Computed values

tetragonal Al3Ti (I4/mmm, no. 139), Ti randomly substituted for Al, D022 structure, 3.1 per 100 lattice sites, or 4% of the Al sites
functional: PBEsol
typical Ti–Ti nearest-neighbor distance: 3.32 Å
typical shortest Ti–Al distance for each Ti atom: 2.70 Å
typical Al–Al nearest-neighbor distance: 2.70 Å